Computed values

tetragonal Mg4CuO5 (I4/mmm), Bi_Cu, 1 out of 5 by r²SCAN => lattice constant a 2.986 Å, lattice constant c 21.80 Å, mean distance from the doped site to its 6 nearest neighbours 2.285 Å, change in volume per atom 4.588 %
Co2AgSn4 (R-3m), (0001) surface, 9.0 Å film by BEEF-vdW (remark: doubtful) => density of states within about 0.2 eV of the Fermi level 0.665 states/eV per atom
monoclinic Ti2Cr2C3 (C2/m) by PBEsol+DMFT => largest lasting moment of a d shell in the paramagnet 0.281 μB, largest instantaneous moment of a d shell 1.888 μB, mass enhancement of the quasiparticles 1.262
KLi7O4 (P-43m) by r²SCAN (remark: doubtful: the cell and its end members may not have kept one structure) => energy of mixing from Li2O and K2O in the Fm-3m structure 229.8 meV/atom
Ag2Pd4Al (P1) by HSE06 => calculated band gap 0.00 eV
monoclinic GaAl2N3 (Cc) by r2SCAN+rVV10+SOC (remark: doubtful: it includes the strain energy of another functional's geometry) => formation energy -1.34 eV per atom
orthorhombic TlCuZrSe3(110) surface (Cmcm), 7.4-Å-thick slab by PBEsol => surface energy 0.45 J/m²
tetragonal SrCa2Au3 (P4/mmm) by WC => calculated band gap 0.00 eV
rhombohedral Fe2CoNi4(11-20) surface (R3m), 3.7-Å-thick slab by PBEsol => density of states within about 0.2 eV of the Fermi level 1.330 states/eV per atom, spin polarisation near the Fermi level -75.85 %, largest spin moment on one atom 2.910 μB
In2PAs (P-6m2), (11-20) surface, 3.9 Å film by PET-MAD-S 1.6 (machine-learned potential) => surface energy 0.24 J/m²
TiN, Pd_Ti, 1 out of 27 by r²SCAN => lattice constant a 4.247 Å, mean distance from the doped site to its 6 nearest neighbours 2.311 Å, change in volume per atom 1.043 %
rhombohedral Nb7Mn6(10-11) surface (R-3m), 4.2-Å-thick slab by r²SCAN => density of states within about 0.2 eV of the Fermi level 0.821 states/eV per atom, spin polarisation near the Fermi level -5.64 %, largest spin moment on one atom 3.825 μB
YIrZn (P31m), neutral Y-on-Ir antisite (next to 3 Y and 6 Zn), 27-atom cell by LDA => density of states within about 0.4 eV of the Fermi level 0.596 states/eV per atom
monoclinic Mg4MnNi7 (P2/m), well-separated dopants by HISS (remark: doubtful: it includes the strain energy of another functional's geometry) => interaction energy of the pair (negative for attraction) 3.826 eV
rock-salt ScSe (Fm-3m), Nb_Sc, 1 out of 16 by r²SCAN => density of states within about 0.4 eV of the Fermi level 0.596 states/eV per atom
rhombohedral Ti3CrC4 (R-3m), Ta_Ti (site 2 of 2), 1 out of 12 by MVS (remark: doubtful: the cells may differ in a second way, such as a distortion that only some of them made, so their differences needn't come from the stated change) => density of states within about 0.4 eV of the Fermi level 0.308 states/eV per atom, spin polarisation near the Fermi level 29.33 %, net spin moment of the cell 5.763 μB, largest spin moment on one atom 1.845 μB
tetragonal FeNiZn2 (P4mm), V_Fe[0], relative to the pure elements, supercell of 32 atoms by BEEF-vdW (remark: doubtful: it includes the strain energy of another functional's geometry) => formation energy 1.16 eV
ZrIrCu (Cmcm) by r2SCAN+SOC => density of states within about 0.2 eV of the Fermi level 0.552 states/eV per atom
BeHgZnTe3 (Imm2) by PBEsol => formation energy -0.27 eV per atom
triclinic MgCdZn4Te6 (P1), V_Zn[0] (site 4 of 4), relative to the pure elements, supercell of 36 atoms by PBEsol => formation energy 2.38 eV
monoclinic ZrPS (C2/m), Te_S, 1 out of 10 by HSE06 => density of states within about 0.4 eV of the Fermi level 0.132 states/eV per atom
AgSbF4 (P4/mmm) by HSE06 => volume 14.8 Å³ per atom
LaCuO3 (R-3c), Br substituting for Cu, 1 in 8 by r2SCAN-L => density of states within about 0.4 eV of the Fermi level 0.216 states/eV per atom
tetragonal NaAlSe2(100) surface (I4/mcm), 3.8-Å-thick slab by SevenNet-l3i5 (machine-learned potential) => surface energy 0.13 J/m²
Si2CN4 (Aea2), Pt substituting for Si, 12.5% Pt by r²SCAN (remark: doubtful) => calculated widest gap near the Fermi level 1.667 eV
NbNi2Al5 (C2/m), Co substituting for Ni, 1 in 8 by r²SCAN => substitution energy 0.25 eV
rhombohedral TiCoPtGa (R3m) by r²SCAN => density of states within about 0.4 eV of the Fermi level 0.227 states/eV per atom, largest spin moment on one atom 1.698 μB
rhombohedral Na2Mn3Cl8 (R-3m) by r²SCAN => largest spin moment on one atom 4.538 μB
monoclinic Nb2ZrVB3 (Cm) by PBEsol => calculated band gap 0.00 eV
tetragonal MnNi5Al2 (I4/mmm) by r²SCAN => calculated band gap 0.00 eV
La2Ir3AgSb4 (C222), As substituting for Sb (site 3 of 3), 1 in 12 by r²SCAN => density of states within about 0.4 eV of the Fermi level 0.443 states/eV per atom
Cd5S2Te3 (Imm2), neutral Cd vacancy (next to 4 Te), 30-atom cell, from the pure elements by PBEsol (remark: doubtful: it relaxed to a cell whose proportions differ from the given one's by over 8%) => formation energy 2.31 eV